DFT results

At the PET-OMAD-S (machine-learned potential) level, C2 Hf1 V2 (R-3m, No. 166) shows a formation energy from the elements of -0.6 eV/atom.

At the PBEsol level, Mg2SiTe4 (I-42m) shows a formation energy from the elements of -0.4 eV/atom.

According to PET-MAD-S 1.6 (machine-learned potential), Al4 As4 B1 Sb1 (I-4m2, No. 119) has a formation energy from the elements of -0.3 eV/atom.

At the PET-MAD-S 1.6 (machine-learned potential) level, Sc2BiSe (R-3m) shows a formation energy from the elements of -1.3 eV/atom.

At the r²SCAN+SOC level, Ag1 Pd3 Pt1 Sr1 (R3m, No. 160) shows a formation energy from the elements of -0.4 eV/atom.

According to rev-vdW-DF2, Al1 In1 Sc4 (P-6m2, No. 187) (remark: doubtful: it includes the strain energy of another functional's geometry) has a formation energy from the elements of -0.4 eV/atom.

At the r²SCAN+rVV10 level, Ni1 Pd1 Pt2 V2 (Pmm2, No. 25) (remark: doubtful: it includes the strain energy of another functional's geometry) shows a formation energy from the elements of -0.4 eV/atom.

According to PET-OMat-S+D3(BJ) (machine-learned potential), Al1 In2 N5 Sc2 (R-3m, No. 166) has a formation energy from the elements of -1.0 eV/atom.

At the PBEsol level, Ge1 Hf1 O8 Sn2 (Cmmm, No. 65) shows a formation energy from the elements of -2.2 eV/atom.

According to SevenNet-0 (machine-learned potential), B1 C1 Hf2 (P4/nmm, No. 129) has a formation energy from the elements of -0.7 eV/atom.

At the PBEsol level, ZrV5Sn2 (P-4m2) shows a formation energy from the elements of -0.1 eV/atom.

According to SevenNet-0+D3(BJ) (machine-learned potential), Li2H6SO3 (Amm2) has a formation energy from the elements of -1.2 eV/atom.

According to r²SCAN, Hf1 P2 Si1 (Pm, No. 6) has a formation energy from the elements of -0.8 eV/atom.

According to SevenNet-0+D3(BJ) (machine-learned potential), Ge1 Mg1 O8 P2 (C2/m, No. 12) has a formation energy from the elements of -2.3 eV/atom.

At the PBEsol level, barium aluminum niobate (Fm-3m, No. 225) shows a formation energy from the elements of -3.1 eV/atom.

According to PBEsol, As1 B3 In2 P4 (R3m, No. 160) has a formation energy from the elements of -0.1 eV/atom.